{"formula": "LiSc4Pt3", "sg": "I4/mmm", "case": "(101) surface", "xc": "r²SCAN", "surface energy σ [J/m²]": 1.34}
{"formula": "MgCd2Se2S(100) slab", "sg": "Cc, no. 9", "xc": "r²SCAN", "surface energy σ [J/m²]": 0.39}
{"formula": "PmBi2", "sg": "Pnma", "case": "(102) surface", "xc": "r²SCAN", "surface energy σ [J/m²]": 0.55}
{"formula": "Sr3In2O6", "sg": "I4/mmm", "case": "(001) surface", "xc": "r²SCAN", "surface energy σ [J/m²]": 0.91}
{"formula": "SrAg5(21-31) slab", "sg": "P6/mmm, no. 191", "xc": "r²SCAN", "surface energy σ [J/m²]": 0.87}
{"formula": "Cu2SiSe3(13-3) slab", "sg": "Cc, no. 9", "xc": "r²SCAN", "remark": "may be polar", "surface energy σ [J/m²]": 0.36}
{"formula": "V20PtSi4C7(001) slab", "sg": "Cmm2, no. 35", "xc": "r²SCAN", "surface energy σ [J/m²]": 2.42}
{"formula": "Cd2ZnSe3(33-1) slab", "sg": "Cc, no. 9", "xc": "r²SCAN+rVV10", "surface energy σ [J/m²]": 0.50}
{"formula": "TiZn8Si7Sb16", "sg": "I-4", "case": "(213) surface", "xc": "r²SCAN", "surface energy σ [J/m²]": 0.65}
{"formula": "Mn3GaN(100) slab", "sg": "Pm-3m, no. 221", "xc": "r²SCAN", "surface energy σ [J/m²]": 1.15}
{"formula": "Zr2Ga3", "sg": "Fdd2", "case": "(311) surface", "xc": "r²SCAN", "surface energy σ [J/m²]": 1.79}
{"formula": "antiperovskite Sc3SnC(100) slab", "xc": "PBEsol", "surface energy σ [J/m²]": 1.46}
{"formula": "Sc2Zn2Al", "sg": "Cmmm", "case": "(001) surface", "xc": "r²SCAN", "surface energy σ [J/m²]": 1.44}
{"formula": "GeTe3(011) slab", "sg": "Pmm2, no. 25", "xc": "r²SCAN+rVV10", "surface energy σ [J/m²]": 0.36}
{"formula": "CdIn2Ga2P4Se(11-20) slab", "sg": "R3m, no. 160", "xc": "r²SCAN+rVV10", "surface energy σ [J/m²]": 0.73}
{"formula": "Sc5Cu2(11-2) slab", "sg": "C2/c, no. 15", "xc": "r²SCAN", "surface energy σ [J/m²]": 1.41}